Computed values

| formula | space group | functional | magnetic moment [Bohr magnetons per atom] |
|---|---|---|---|
| Ga15InZn8O32 | #166 | r²SCANh | 0.00 |